DFT results

| Compound | Space group | Functional | Remark | top zone-centre optical mode [cm-1] |
|---|---|---|---|---|
| Mo2GeSi3 | P4/mmm | PBEsol | without LO-TO splitting | 420 |